| Formula | Space group | Case | Theory | Remark | Result |
|---|---|---|---|---|---|
| La8P3Se5 | R-3m | V_Se^{0} defect (site 3 of 3), periodic cell with 32 atoms | r²SCAN+rVV10 | - | density of states within about 0.4 eV of the Fermi energy 0.488 states/eV per atom |
| TiTa5Pt2 | P-4m2 | H_i^{0} defect, periodic cell with 32 atoms | HSE06 | - | density of states within about 0.4 eV of the Fermi energy 0.617 states/eV per atom |
| K2ScRuO6 | Fm-3m | Ca_Sc defect, 1/4 substitution | r2SCAN | - | density of states within about 0.4 eV of the Fermi energy 0.372 states/eV per atom |
| CaLaRu2Sn2 | P4mm | Bi substituting for Sn (site 2 of 2), 1 in 8 | r2SCAN | - | density of states within about 0.4 eV of the Fermi energy 0.554 states/eV per atom |
| D019 YAl3 | P63/mmc | Si substituting for Al, 1 in 18 | LDA | - | density of states within about 0.4 eV of the Fermi energy 0.287 states/eV per atom |
| Mn2FeCo5B4 | Cm | - | r2SCAN | - | density of states within about 0.4 eV of the Fermi energy 0.495 states/eV per atom; spin polarization P close to the Fermi level -33.20 %; highest spin moment of any atom 3.026 μB |
| Ge3SiC | Cm | Al_Si defect (next to 1 C), Al doping level: 16.7% | r²SCAN+D3(BJ)-ATM | - | density of states within about 0.4 eV of the Fermi energy 0.074 states/eV per atom |
| L12 Ni3Ge | Pm-3m | In substituting for Ge, 1 in 8 | optB86b-vdW | - | density of states within about 0.4 eV of the Fermi energy 0.791 states/eV per atom |
| Ti4GeN3 | P63/mmc | In_Ge defect, In doping level: 16.7% | PBEsol | - | density of states within about 0.4 eV of the Fermi energy 0.425 states/eV per atom |
| NbW3Mo2C3 | P3m1 | Mn substituting for Nb, 1 in 4 | mBEEF | - | density of states within about 0.4 eV of the Fermi energy 0.456 states/eV per atom |
| Sc4CSe3 | Cmmm | Mo substituting for Sc (12-fold site), 1 in 16 | PBEsol | - | density of states within about 0.4 eV of the Fermi energy 0.377 states/eV per atom |
| Ta2AlC MAX phase | P63/mmc | Cr substituting for Al, 1 in 8 | r2SCAN | doubtful | density of states within about 0.4 eV of the Fermi energy 0.340 states/eV per atom; net μ_spin per cell 3.42 μB; highest spin moment of any atom 3.514 μB |